DFT results

At the LAK on r2SCAN geometries level, an O atom (neighbours Ga at 1.81 Å (which has 3 O), Ga at 1.83 Å (4 O), In at 2.18 Å (6 O); 3.02 Å from the defect) at an O vacancy (charge +1; the missing O was bonded to 1 Ga and 3 Zn; nearest metals Ga at 1.8 Å, Zn at 1.9 Å, Zn at 2.4 Å, Zn at 2.4 Å and Zn at 3.3 Å) in amorphous mixed oxide of indium, gallium and zinc in the atomic proportions 2:1:3 (remark: not checked against measurements; a learned potential made the glass; it may ionize in a larger cell; this form is never the stable one in HSE06) shows a ¹⁷O isotropic hfcc of -22.3 MHz, a smallest-magnitude principal component of the oxygen-17 hyperfine interaction of -12.3 MHz, an intermediate-magnitude principal value of the ¹⁷O hyperfine tensor of -12.7 MHz and a principal value of A(¹⁷O) with the largest magnitude of -42.0 MHz.
At the r2SCAN+rVV10 level, the etch step (*Si)(*SiH)SiF2 + HF(g) → (*SiH)SiF3 + *SiH (HF breaking the Si-Si back bond; once the site has reacted with 1 HF) on Si(110) surface with each topmost Si atom bonded to one H atom (computational cell spanning 1.25 nm² in the surface plane) (remark: its k-points omit Γ, so the gap may be too wide) shows a highest occupied orbital energy of the initial slab on the absolute vacuum scale of -5.50 eV and a vacuum-referenced lowest unoccupied eigenvalue of the slab prior to the step of -3.45 eV.
According to HSE06 (partly with r2SCAN force constants) + T-matrix and Boltzmann transport, substitutional antimony on the aluminum site in corundum (alumina) (defect charge -2, Sb in a relaxed off-site position, scattering by free carriers excluded, 1e20 defects per cm³) (remark: the same calculation in r2SCAN missed its lab check on dopants that give free carriers; the change in the bonds probably reaches beyond the atoms calculated) has an average inverse relaxation time for phonon-defect scattering at 2 THz (mass term only) of 1.3 ns⁻¹, an average inverse relaxation time for phonon-defect scattering at 3 THz (mass term only) of 12 ns⁻¹, an average inverse relaxation time for phonon-defect scattering at 4 THz (mass term only) of 110 ns⁻¹, an average inverse relaxation time for phonon-defect scattering at 6 THz (mass term only) of 140 ns⁻¹, an average inverse relaxation time for phonon-defect scattering at 8 THz (mass term only) of 75 ns⁻¹ and an average inverse relaxation time for phonon-defect scattering at 12 THz (mass term only) of 41 ns⁻¹.
According to ωB97M-V//r2SCAN+rVV10, the reaction Hf-O-H* + Zr(NMe2)4 → Hf-O-Zr(NMe2)3* + HNMe2 (next cycle's ligand exchange; following O-H* + HfCl4 → O-HfCl3* + HCl and then O-HfCl3* + H2O → O-HfCl2(OH)* + HCl and then O-HfCl2(OH)* + H2O → O-HfCl(OH)2* + HCl and then O-HfCl(OH)2* + H2O → O-Hf(OH)3* + HCl; the grafted Hf is bonded to one O and one OH of the surface) on SiO2(101) surface (α-cristobalite) bearing 4.9 OH/nm² as single silanols (cell cross-section 1.63 nm² parallel to the surface) (remark: not checked against measurements) has an energy of adsorption before reaction, with negative values for bound states of -2.31 eV, a reaction energy from separated reactants to separated products of -1.63 eV, a best-site reaction energy including product desorption, from separated reactants to separated products (best of the sites found) of -1.74 eV, a reaction energy from separated reactants to adsorbed products, before desorption of -3.07 eV and a desorption energy of the gas-phase product of 1.44 eV.
At the scalar-relativistic ωB97M-V level, the helium–zirconium neutral-atom pair in isolation (vs. Ecm, classical scattering on the repulsive part of V(r), lowest state found) (remark: not checked against measurements) shows a transport cross-section σtr at E = 100 eV of 1.64 Å², a transport cross-section σtr at E = 300 eV of 0.814 Å², a transport cross-section σtr at E = 1000 eV of 0.314 Å² and a transport cross-section σtr at E = 3000 eV of 0.108 Å².
At the PBEsol at r2SCAN's lattice level, Zr on Hf's site next to interstitial N in monoclinic HfO2 (P21/c) (charge +1, C1 symmetry, local vibrational mode: the only one) (remark: its lab check passed, but had no case like this) shows a harmonic wavenumber ν̃ of 872 1/cm.
According to r2SCAN+rVV10, a ferroelectric Pca2_1 Hf0.5Zr0.5O2(111) film sandwiched between Ru(0001) electrodes under short-circuit conditions (6 cation planes thick, ordered alloy, hcp Ru strained to fit the film, abrupt single-domain model, polarization counted from cubic fluorite, with Al in place of all the outermost cations and 1/2 O removed for each outermost cation at its top interface, polarized toward the top interface, planes counted from the interface that the polarization points away from) (remark: not checked against measurements) has an average atoms-in-molecules (AIM) charge per cation in cation layer 1 of 2.57 e, an average atoms-in-molecules (AIM) charge per cation in cation layer 2 of 2.67 e, an average atoms-in-molecules (AIM) charge per cation in cation layer 3 of 2.67 e, an average atoms-in-molecules (AIM) charge per cation in cation layer 4 of 2.67 e, an average atoms-in-molecules (AIM) charge per cation in cation layer 5 of 2.67 e and an average atoms-in-molecules (AIM) charge per cation in cation layer 6 of 2.34 e.
According to ωB97M(2)//PBE0-D3(BJ), the gas-phase reaction SnMe(NH2)3 → Sn(NH2)3 + Me has a reaction enthalpy for bond cleavage at 298 K of 280.4 kJ/mol.
According to r2SCAN, a silicon self-interstitial in zinc-blende SiGe (alloy with ordered site occupancies, energetically preferred defect structure taken separately for each charge) (remark: not checked against measurements) has a principal value of the isotropic elastic dipole tensor, P, for q = +2 and EF = E_VBM (positive = expansive) of 8.7 eV.
According to r2SCAN, the [001] symmetric tilt grain boundary Σ17(530) of fcc aluminum (remark: this method missed its lab check) has a grain boundary energy per unit area of 0.62 J m-2 and an interfacial excess volume per unit area of 0.47 Å.
At the r2SCAN on r2SCAN+rVV10 geometries level, a C atom (in C3H9Si; bonded to 3 H and Si; one of 3 alike) of reacted SiMe3Cl (split into C3H9Si (on O) and Cl (on Ti)) on clean anatase TiO2(101) surface (surface coverage 0.86 nm⁻²) (remark: other products may be lower) shows a ground-state partial charge on C from Bader analysis of -0.80 e, a Bader charge of C with the core hole (hole charge included) of -1.42 e, an adsorbate's uptake of Bader electrons in response to core ionisation (overstates the charge transfer) of 0.12 and a highest minus lowest initial-state C 1s core-level shift (CLS) among like atoms of 0.16 eV.
According to HSE06, substitutional phosphorus on the nitrogen site next to a nitrogen-site vacancy in wurtzite gallium nitride (P63mc) (lowest-energy configuration for each charge state) (remark: not checked against measurements) has a lowest diagonal component of the elastic dipole tensor in its principal axes, for charge state +1 and a Fermi level at the valence band edge (positive if it swells the crystal) of 12.9 eV, a P2 (principal elastic dipole components ordered P1 ≤ P2 ≤ P3, positive = expansive), q = +1, EF = E_VBM of 18.1 eV and a highest principal component of the elastic dipole tensor, P_max (charge state +1, Fermi level at the valence band maximum, positive for expansion of the host) of 19.0 eV.
According to HSE06 on r2SCAN geometries, an In atom (neighbours O at 2.06, 2.08, 2.09, 2.23 and 2.24 Å; nearest metal Zn at 3.21 Å; 2.33 Å from the defect) at an O vacancy (charge +2; the missing O was bonded to 2 In, 1 Ga and 1 Zn; nearest metals Ga at 2.3 Å, In at 2.3 Å, In at 2.5 Å, Zn at 2.7 Å and In at 3.6 Å) in amorphous mixed oxide of indium, gallium and zinc in the atomic proportions 4:1:1 (remark: such values missed their lab check, which had only other elements; a learned potential made the glass; includes a lasting rearrangement of the glass) has a ¹¹⁵In quadrupole coupling C_Q (eQV_zz/h) of 305 MHz and a quadrupolar asymmetry parameter ηQ of 0.45.
At the RPBE ΔSCF on r2SCAN+rVV10 geometries level, an F atom (bonded to C; F-C 1.35 Å; one of 3 alike) of intact adsorbed hexafluoroacetylacetone (enol) on Ru(0001) (clean surface) (surface coverage 0.99 nm⁻²) (remark: not checked against measurements) shows a core-level F 1s binding-energy shift (relative to F bonded to C in gaseous Hhfac, 1.35 Å from its heavy neighbour, after adding the adsorbate-free surface's work function) of -2.22 eV.
At the r2SCAN level, polar orthorhombic (space group No. 29) HfO2 co-substituted with Y (6.25% of cation sites) and Gd (6.25% of cation sites) plus compensating O-site vacancies (3.12% of O sites) (stress-free, one Hf28Y2Gd2O62 SQS, monodomain, 1 = long axis, 3 = polarization direction with fluorite as the nonpolar reference) (remark: not checked against measurements) shows a piezoelectric coefficient e33 of -0.79 C/m2, a piezoelectric coefficient e31 of -0.83 C/m2, a piezoelectric coefficient e32 of -1.11 C/m2, a piezoelectric coefficient e15 of 0.02 C/m2 and a piezoelectric coefficient e24 of 0.61 C/m2.
According to optB88-vdW//rev-vdW-DF2, the reaction Al(Me-amd)(C2H5)2* → Al(Me-amd)(C2H5)* + C2H5* on Al/Rh-terminated RhAl(110) (Me-amd: N,N'-dimethylacetamidinate) (remark: this method puts whole depositions too far uphill) has a reaction energy relative to isolated adsorbed species, without coadsorbate interactions of -0.31 eV.
According to ωB97X-D3(BJ), gaseous IrCp(CO)(py)⁺ (doublet, cation of: carbonyl(cyclopentadienyl)(pyridine)iridium) has an integrated spin density on the CO ligand (Hirshfeld partitioning) of 0.11 and a Hirshfeld spin population on the pyridine ligand of 0.06.
According to r2SCAN ΔSCF, an O atom (neighbours Ga at 1.86 Å (which has 4 O), Ga at 1.99 Å (5 O), In at 2.23 Å (5 O), In at 2.28 Å (5 O); 2.23 Å from the defect) at an O vacancy holding one H (charge -1; as H on metal; the missing O was bonded to 3 In; nearest metals In at 1.6 Å, In at 2.1 Å, In at 2.2 Å, Ga at 2.9 Å and Ga at 3.5 Å) in amorphous InGaZnO4 quenched at 3 K/ps (remark: not checked against measurements; a learned potential made the glass; metals trap two of the electrons, and in HSE06 such forms are almost never as stable as charge +1; without the cell's charged background, about 0.2 eV higher per unit of positive charge) has an O 1s core-level binding energy shift relative to the O average in the defect-free film of 0.33 eV.
At the LDA level, planar-constrained hexagonal h-AlN with 33.3% of the cations replaced by Zn and 16.7% by V (0 GPa, Al24Zn16V8N48 quasirandom supercell, single configuration) (remark: not checked against measurements) shows a lattice parameter a of 3.295 Å and a c-axis lattice constant of 4.311 Å.
At the r2SCAN+rVV10//rev-vdW-DF2 level, *BHCl → *BCl + *H over Rh(111) (remark: not checked against measurements; the slab's lower magnetic state isn't used) shows a reaction energy relative to isolated adsorbed species, without coadsorbate interactions of -0.99 eV.
According to r2SCAN+rVV10, antipolar Pbca-Hf0.5Zr0.5O2 with 12.5% of the host cations replaced by lanthanum and 12.5% by niobium (0 GPa, Hf12Zr12La4Nb4O64 quasirandom supercell, single configuration) has a volume/cation of 34.41 Å3.
According to harmonic transition-state theory on optB88-vdW//rev-vdW-DF2, the reaction Al(C2H5)2(MeCp)* → Al(C2H5)2* + (MeCp)* on Al/Sc-terminated Al3Sc(111) (remark: the same calculation in rev-vdW-DF2 missed its lab check on barriers) has a decadic logarithm of the forward rate coefficient in s⁻¹ at 200 °C of 11.2, a decadic logarithm of the forward rate coefficient in s⁻¹ at 300 °C of 11.5, a decadic logarithm of the forward rate coefficient in s⁻¹ at 400 °C of 11.7, a log10 of the backward rate constant in site⁻¹ s⁻¹ at 300 °C and unit coverages of 3.6 and a log10 of the reaction probability per gas-surface collision at 300 °C of 0.0.
At the RPBE on rescaled r2SCAN geometries level, the V_Ti–B complex in TiN (titanium nitride) (Fm-3m) (3 N around B, vacancy creation plus B insertion, α-boron and elemental Ti reservoirs) (remark: not checked against measurements) shows a heat of solution without zero-point correction of 3.97 eV.
At the LAK ΔSCF on r2SCAN geometries level, an O atom (of a hydroxyl; neighbours Zn at 1.90 Å (which has 4 O), Zn at 2.05 Å (4 O); H at 1.007 Å; 1.01 Å from the defect) at interstitial H (charge -1; as a hydroxyl; nearest metals Zn at 2.3 Å, Zn at 2.4 Å, Zn at 2.5 Å, In at 2.8 Å and Zn at 3.0 Å) in a-In-Zn-O (cation ratio In:Zn = 1:2) (remark: a learned potential made the glass; metals trap two of the electrons, and in HSE06 such forms are almost never as stable as charge +1; without the cell's charged background, about 0.2 eV higher per unit of positive charge) shows an O 1s core-level binding energy shift relative to the O average in the defect-free film of 0.77 eV.